cubic double perovskite MoCaBa<sub>2</sub>O<sub>6</sub>(1 1 0) surface, 8.8 Å film by r2SCAN meta-GGA => E<sub>vac</sub> − E<sub>VBM</sub> 5.3 eV
monoclinic W<sub>2</sub>Se<sub>3</sub>S (Cm), two-dimensional crystal, 1 layer by optB88-vdW (remark: doubtful) => E<sub>vac</sub> − E<sub>VBM</sub> 5.2 eV